DFT results

formula & case & functional & remark & O K-edge absorption cross section at the 1st of 2 peaks [Mb] & O K-edge XANES peak height (absolute cross section, 2nd of 2 peaks) [Mb] \\
\hline
amorphous Ga-Zn-O with Ga:Zn = 5:1 & O atom (neighbours Ga at 1.87 Å (which has 4 O), Ga at 1.91 Å (4 O), Ga at 1.93 Å (4 O); 1.81 Å from the defect) at an O vacancy (charge +2; the missing O was bonded to 2 Ga and 2 Zn; nearest metals Ga at 2.2 Å, Ga at 2.4 Å, Zn at 2.5 Å, Zn at 2.7 Å and Ga at 3.0 Å), smeared by 1 eV, energy axis anchored to the peak position measured for ZnO & r²SCAN with a full core hole & not checked against measurements; a learned potential made the glass; includes a lasting rearrangement of the glass & 1.57 & 1.02 \\